Calculated properties

- orthorhombic Y₃Ir₃Zn (Cmcm): anisotropic Eliashberg theory in PBEsol anisotropic Eliashberg T_c 0.5 K
- orthorhombic Ti₂VC₃ (Immm): anisotropic Eliashberg theory in PBEsol anisotropic Eliashberg T_c 3.2 K
- PrPdAl (P-62m): anisotropic Eliashberg theory in PBEsol anisotropic Eliashberg T_c 1.0 K
- δ-HfN: anisotropic Eliashberg theory in PBEsol anisotropic Eliashberg T_c 7.7 K [observed: superconducting temperature 6.2 K]